{"compound": "Li2Mg5In2O9", "space_group": "Cm", "system": "interstitial H", "method": "the study of a defect in DD-RSH-CAM (with r²SCAN+rVV10's lattice and size correction)", "DD-RSH-CAM donor level of H_i below the conduction band minimum [eV]": 0.25, "defect acceptor ionization energy E_A − E_V from DD-RSH-CAM [eV]": 6.00, "DD-RSH-CAM energy separation between the deepest defect level and the nearer of the VBM and CBM [eV]": 0.25, "DD-RSH-CAM formation energy of H_i⁺ at the VBM referenced to H₂ gas [eV]": -3.20}